First-principles data

r2SCAN predicts that the TaCo4Ga3 (1 0 1) surface in I4/mmm, No. 139 has a work function of 4.74 eV.

r2SCAN predicts that TiCo3Ga2 in P-3m1, No. 164 has a share of sunlight that a flat surface absorbs of 49 %, a transmittance of daylight through a film 200 nm thick of 0.00 %, a plasmonic quality −ε1/ε2 at 555 nm of 0.00 and a reflectance at 555 nm of 48 %.

As measured, Zr3Al (Pm-3m) has a density of 5.971 g/cm³ (X-ray density). r2SCAN gives Zr3Al in P63/mmc a density of 5.92 g/cm³, an energy above competing phases of 9 meV/atom, a cohesive energy of 5.47 eV/atom and a states at Fermi level of 0.60 per eV per atom.

a learned potential, quasi-harmonic to first order, on a structure that the potential relaxed and DFT didn't gives Y3HfN4 in C2/m, No. 12 a mean linear thermal expansion at 300 K by a learned potential of 7.0 10⁻⁶/K, a mean linear thermal expansion from 300 to 1000 K by a learned potential of 8.0 10⁻⁶/K, a mean Grüneisen parameter at 300 K by a learned potential of 1.67 and a thermal pressure coefficient at 300 K by a learned potential of 4.09 MPa/K.

r2SCAN predicts that Zr4Co7Ge6 in Im-3m, No. 229 has a bulk modulus of 164 GPa.

HSE06 gives calcium-ferrite-type CaCo2O4 a calculated least direct gap of 3.57 eV.

r2SCAN predicts that LaAuO in P4/nmm, No. 129 has a bulk modulus of 79 GPa.

strained cells' levels (r2SCAN, without spin-orbit coupling) gives Cu2MgSiSe4 in Pmn21, No. 31 an electrons' deformation potential of 5.8 eV.

r2SCAN+U+rVV10 gives the NiSb2O4 (1 0 0) surface in P42/mbc, No. 135 a surface energy of 0.72 J/m2.

r2SCAN+rVV10 predicts that Sr4GeAs4 in P-43n, No. 218 has a calculated band gap of 1.05 eV.

Boltzmann equation in r2SCAN, with As's mass set to 31 predicts that MgSiAsP in Cc, No. 9 (temperature: 300, mass of: As, mass: 31.0) has a mean lattice thermal conductivity at 300 K by the Boltzmann equation in r2SCAN, with one element's mass changed of 22.82 W/(m K), a lattice thermal conductivity in its best direction at 300 K by the Boltzmann equation in r2SCAN, with one element's mass changed of 23.55 W/(m K), a lattice thermal conductivity in its worst direction at 300 K by the Boltzmann equation in r2SCAN, with one element's mass changed of 22.27 W/(m K), a ratio of the best direction's lattice thermal conductivity to the worst's at 300 K by the Boltzmann equation in r2SCAN, with one element's mass changed of 1.06, a mean lattice thermal conductivity with one isotope of each element at 300 K by the Boltzmann equation in r2SCAN, with one element's mass changed of 23.29 W/(m K) and a mean width of the phonons, as a share of their frequency, at 300 K by the Boltzmann equation in r2SCAN, with one element's mass changed of 0.64 %.

r2SCANh, of the electrons alone, at long wavelengths predicts that wolframite-type ScTaO4 has a birefringence of 0.094 and a refractive index of 2.103.